With DD-PBE0 on HSE06 geometries, we obtain for a defect pair of a substitutional Al impurity at the Hf site and a substitutional N impurity at the O site in monoclinic hafnia (charge +3, spin 1/2, on the O site with 3 Hf at a mean 2.08 Å, about C1 symmetry, nucleus: Hf with 6 O at 2.00 to 2.24 Å and 1 N at 2.84 Å, 2.84 Å from the atom with the most spin) (remark: the isotropic part lacks core polarization) an isotropic ¹⁷⁷Hf hyperfine coupling a of -2.04 MHz and an axial ¹⁷⁷Hf hyperfine coupling b (A∥ = a + 2b) of 1.79 MHz.